{"compound": "In-P bond breaking by H2O in the water-solvated In(OH)2(H2O)-PH2 cluster model of InP", "system": "+6 explicit H2O, pure H2O, hydrolysis", "method": "ωB97M-V/C-PCM//B3LYP-D4", "remark": "this method missed its lab check; includes the metal's uptake of water; the metal may hold too few waters", "G_rel of the reactant complex (RC) at 25 °C, with the infinitely separated reactants set to zero [kJ/mol]": -35.9, "relative Gibbs free energy of transition state 1 (H transfer, 25 °C, separated reactants = 0) [kJ/mol]": 74.6, "Gibbs free energy of the intermediate (bond intact, no new ligand other than water on the metal) relative to the separated reactants at 25 °C [kJ/mol]": 6.9, "Gibbs energy ΔG of the post-reactive complex relative to the reactants at infinite separation (25 °C) [kJ/mol]": -4.1}
{"compound": "α-cristobalite SiO2(101) with single silanols (one OH per surface Si) at 4.9 per nm²", "system": "reaction O-Ta(NMe2)4* + NH3 → O-Ta(NH2)(NMe2)3* + HNMe2 (co-reactant's ligand exchange; following O-H* + Ta(NMe2)5 → O-Ta(NMe2)4* + HNMe2; the grafted Ta is bonded to one O of the surface), 1.63 nm² simulation cell", "method": "rev-vdW-DF2//r²SCAN+rVV10", "remark": "r2SCAN+rVV10 missed its lab check on barriers; a barrierless path may exist; a lower path may exist; the saddle may be that of another motion", "activation energy with respect to the adsorbed reactant [eV]": 0.51, "relative energy of the transition state (zero = separated reactants) [eV]": 0.03, "reverse reaction barrier measured from an intermediate [eV]": 0.81, "maximum uphill energy along the full pathway through desorption, from any state to any later one [eV]": 1.05}
{"compound": "gaseous TaO2", "system": "name: tantalum dioxide", "method": "CCSD(T)//ωB97X-D3(BJ)", "remark": "lacks much of the ion's spin-orbit lowering", "electron affinity (adiabatic) [eV]": 2.41}
{"compound": "gas-phase ion-pair formation e⁻ + VH(OEt)3 → V(OEt)3⁺ + H⁻ + e⁻", "method": "B2GP-PLYP-D3(BJ)//ωB97X-D3(BJ)", "remark": "not checked against measurements", "thermochemical threshold at 0 K [eV]": 7.80}
{"compound": "near-interface N vacancy in Si3N4/Si(111)", "system": "depth 2.4 Å from interface 1 into amorphous Si3N4, site bonded to 3 Si, EF at VBM(Si), relative to gas-phase N2 molecules", "method": "r2SCAN", "remark": "one site in one model; not checked against measurements", "defect formation energy in charge state +1 [eV]": 2.18, "defect formation energy in charge state 0 [eV]": 4.31}
{"compound": "OH-terminated amorphous InGaZnO4 (6.9 OH nm⁻²)", "system": "reaction O-H* + SnCl4 → O-SnCl3* + HCl (first ligand exchange), computational cell spanning 1.16 nm^2", "method": "r²SCAN+rVV10", "remark": "one patch of a glass that a learned potential made; other bonds change too", "length of the newly formed Sn–O bond in the product [Å]": 2.08}
{"compound": "Si–N bond scission by aqueous HF/HCl in the SiN_x model cluster SiH(OH)2-NHSiH3", "system": "1 M pre-complexed etchant, +3 explicit H2O, associative route", "method": "r²SCAN-D4/SMD//B3LYP-D4", "remark": "this method missed its lab check; ωB97M-V's Si-N barriers are far below those from measured etch rates", "maximum Gibbs energy rise from the reactants or any minimum to a later transition state at 25 °C [kJ/mol]": 24.5, "log₁₀(k_TST/s⁻¹) per bond (25 °C, [preassociated etchant] = 1 M)": 8.5}
{"compound": "hydroxylated monoclinic HfO2(-111), with 2.3 terminal OH, 2.3 bridging OH and 2.3 H2O per nm²", "system": "reaction O-H* + SiCl4 → O-SiCl3* + HCl (first ligand exchange), 1.31 nm² cell", "method": "HSE06-D3(BJ)//r²SCAN+rVV10", "remark": "not checked against measurements; includes a rearrangement of the surface; other bonds change too; that state lies past the path's highest saddle", "initial-state adsorption energy ΔE_ads (negative if energetically favourable) [eV]": -1.58}
{"compound": "Co(acac)3 adsorbed on Co/Si-terminated CoSi(100) precovered with 1.3 acac per nm²", "system": "1.56 nm² cell, acac: acetylacetonate", "method": "RPBE//rev-vdW-DF2", "remark": "the same calculation in rev-vdW-DF2 missed its lab check on clean surfaces; it binds differently on the clean surface", "weakening of adsorption relative to the clean surface (positive if weaker) [eV]": -0.38}
{"compound": "amorphous Si2N2O with 1.7 NH2, 3.4 OH and 3.4 NH per nm²", "system": "reaction NH2* + N2H4 → NHNH2* + NH3 (surface group's replacement), computational cell spanning 1.18 nm^2", "method": "r²SCAN+rVV10", "remark": "its edge-sharing tetrahedra may be unusually reactive; one patch of a glass that a learned potential made", "ΔE_ZPE of reaction, separated products minus separated reactants [eV]": -0.01}
{"compound": "H-terminated diamond(111) with a single H on every uppermost C atom", "system": "etch step (*C)3CH + H(g) → (*C)2CH2 + *C• (H• breaking the C-C back bond), lateral cell size: 0.88 nm²", "method": "transition-state theory on HSE06-D3(BJ)//r²SCAN+rVV10", "remark": "this method missed its lab check on barriers; a lower path may exist; semilocal DFT tends to lower or remove radicals' barriers", "base-10 logarithm of the reaction rate in s⁻¹ per unoccupied site, starting from the gaseous reactant at 1 Torr and 25 °C": -33.6, "base-10 logarithm of the reaction rate in s⁻¹ per unoccupied site, starting from the gaseous reactant at 1 Torr and 250 °C": -17.1, "base-10 logarithm of the reaction rate in s⁻¹ per unoccupied site, starting from the gaseous reactant at 1 Torr and 600 °C": -8.3}
{"compound": "amorphous InGaZnO_x (In/Ga/Zn molar ratio 1/2/1)", "system": "Ga atom (bonded to 5 O at 1.83 to 2.26 Å), sample 6, generated by quenching, no defect introduced", "method": "HSE06 on r²SCAN geometries", "remark": "such values missed their lab check; a learned potential made the glass", "⁷¹Ga quadrupolar coupling constant C_Q [MHz]": -18.5}
{"compound": "ZrSi2", "space_group": "Cmcm", "system": "interstitial F, most stable site, F next to 1 Si and 1 Zr, F taken from F2 gas", "method": "PBEsol on rescaled r²SCAN geometries", "remark": "not checked against measurements", "E_sol (no ZPE) [eV]": -0.45, "energy of dissolution (r2SCAN ZPVE included) [eV]": -0.42}
{"compound": "tungstenite (WS2)", "space_group": "P63/mmc, no. 194", "system": "H_i-V_W pair, 2H polytype, at the measured lattice, charge 0, Cs symmetry, local vibrational mode: the highest of 3, mainly a stretch of S-H", "method": "PBEsol", "vibrational frequency in the harmonic approximation [cm-1]": 2411}
{"compound": "isolated N adatom on an unsupported MoSi2N4 monolayer", "method": "HSE06", "remark": "such sites, shapes and spins missed their lab check", "total magnetic moment (spin only) in charge state +1 [μB]": 2, "total magnetic moment (spin only) in charge state 0 [μB]": 1, "total magnetic moment (spin only) in charge state -1 [μB]": 2}
{"compound": "pristine (0001) facet of Co", "system": "ordered monolayer of the alkyne C12H5F17 (R-C≡CH → RCC* + ½ H2, R = 1H,1H,2H,2H-perfluorodecyl), molecular coverage 3.81 nm⁻², 2 per periodic cell", "method": "rev-vdW-DF2", "remark": "not checked against measurements", "per-molecule reaction energy ΔEr (from the uncoated surface and gaseous reactant, ΔEr < 0 favorable) [eV]": -2.76, "SAM formation energy per area vs the unfunctionalized surface and gas-phase precursor (favorable when negative) [eV/nm²]": -10.5, "work function of the bare surface [eV]": 5.23}
{"compound": "Al4Sb3As", "space_group": "P-43m", "system": "interstitial Pd, an ordered alloy", "method": "G0W0@r²SCAN + r²SCAN+rVV10 relaxation energies", "remark": "a lower state may be missing; spin-orbit coupling matters here, and is left out; less sure for a partly filled d or f shell; not converged with the cell's size; not checked against measurements", "transition level ε(0/+1) measured from the VBM [eV]": 0.20}
{"compound": "a-In-Zn-O (cation ratio In:Zn = 1:2)", "system": "O atom (bonded to 3 In; 2.86 Å from the defect) at an O vacancy holding two H (charge 0; as two H on metals; the missing O was bonded to 2 In and 2 Zn; nearest metals Zn at 1.9 Å, In at 2.4 Å, Zn at 2.6 Å, In at 2.8 Å and Zn at 3.0 Å)", "method": "LAK on r²SCAN geometries", "remark": "such values missed their lab check; a learned potential made the glass", "¹⁷O quadrupolar coupling constant C_Q [MHz]": 4.61}
{"compound": "gas-phase ligand-exchange reaction TaH2Cl3 + SiH4 → TaH3Cl2 + SiH3Cl", "method": "CCSD(T)//ωB97X-D3(BJ)", "remark": "not checked against measurements", "enthalpy change of the reaction at 298 K [kJ/mol]": 61.6}
{"compound": "1L PbGeSSe (SnS-type, top Ge/Se, bottom Pb/S)", "system": "with the ferroelectric distortion removed, cell fully relaxed", "method": "r²SCAN+rVV10", "remark": "not checked against measurements", "relative energy (polar phase set to zero) [meV per 4-atom cell]": 72.26}
{"compound": "Si(111) surface covered with adsorbed hydrogen", "system": "reaction CH3(g) + H* → CH4(g) (abstraction by a radical) at a surface Si atom, 1.15 nm² simulation cell", "method": "transition-state theory on r²SCAN+rVV10", "remark": "this method missed its lab check on barriers", "log₁₀ of the rate of crossing the barrier from the gas, per free site, in s⁻¹, at p = 1 Torr and T = 400 °C": 3.9, "log₁₀ of the rate of crossing the barrier from the gas, per free site, in s⁻¹, at p = 1 Torr and T = 600 °C": 4.0, "log₁₀ of the rate of crossing the barrier from the gas, per free site, in s⁻¹, at p = 1 Torr and T = 800 °C": 4.2, "log₁₀ of the rate of crossing the barrier from the gas, per free site, in s⁻¹, at p = 1 Torr and T = 1000 °C": 4.3}
{"compound": "IrAl3", "space_group": "P63/mmc, no. 194", "system": "Na3As prototype, [10-10] tensile loading, all other stresses zero", "method": "r2SCAN", "remark": "not checked against measurements", "critical engineering strain εc at peak tensile stress [%]": 12.5}
{"compound": "amorphous In-Ga-Zn oxide (In:Ga:Zn = 2:1:2)", "system": "Zn atom (bonded to 4 O at 1.90 to 2.04 Å), defect-free, quenched sample 5", "method": "r2SCAN", "remark": "such values missed their lab check; a learned potential made the glass", "⁶⁷Zn NMR quadrupolar coupling parameter C_Q [MHz]": 29.9, "quadrupolar asymmetry parameter ηQ": 0.33}
{"compound": "gas-phase dissociative ionization e⁻ + Mg(OH)(dmap) → Mg(OH)⁺ + dmap + 2 e⁻", "system": "dmap: 1-dimethylamino-2-propoxo", "method": "B2GP-PLYP-D3(BJ)//ωB97X-D3(BJ)", "remark": "not checked against measurements", "thermochemical threshold at 0 K [eV]": 12.46}